Q: What does hybrid DFT (HSE06) give for V_O with added N near the a-HfO2/a-InGaZn4O7 interface (1.8 Å into the amorphous InGaZn4O7 from interface 1) (remark: one site in one model; the glass itself may hold the carrier; includes a wider rearrangement of the stack; this method missed its lab check)?
A: The Fermi level above the amorphous InGaZn4O7 VBM at which charge states +4 and +3 have equal formation energy is 1.61 eV and the Fermi level above the amorphous InGaZn4O7 VBM at which charge states +3 and -1 have equal formation energy is 2.22 eV.

Q: What does TASK give for V_O with added S near the a-Al2O3/a-InGaZn4O7 interface (0.1 Å into the amorphous Al2O3 from interface 1) (remark: one site in one model; a metastable level in HSE06; the glass itself may hold the carrier; the defect moves or rebonds away from this site; its depth differs with its charge; the same calculation in HSE06 missed its lab check)?
A: The Fermi level above the amorphous InGaZn4O7 VBM at which charge states +2 and +1 have equal formation energy is 1.50 eV.